| crystal | case | method | remark | in-plane infrared intensity Ix + Iy per cell [km/mol] |
|---|---|---|---|---|
| (101)-oriented alpha-cristobalite SiO2 with 4.9 Q3 Si-OH surface sites per nm² | band of the antisymmetric Si-O stretch of O bonded to two Si (one mode per cell) at the reacting site before the step O-SiMe3* + AlMe2(OiPr) → O-AlMe(OiPr)* + SiMe4 (earlier: SiMe3(NMe2) binds at O-H and loses NMe2 as HNMe2), simulation cell of 1.6 nm² | PBEsol | not checked against measurements; rough, from few k-points | 12 |